Simulation summary

[DFT-r2SCAN] hexagonal ZnCo₅ [P-62m]: Drude plasma frequency = 6.17 eV, RMS Fermi velocity = 5.15 ×10⁵ m/s, ρ0 × λ = 9.23 ×10⁻¹⁶ Ω m², lowest plasma frequency ωp = 6.02 eV, maximum plasma frequency = 6.24 eV, product of resistivity and electron mean free path along the most favourable axis = 8.54 ×10⁻¹⁶ Ω m²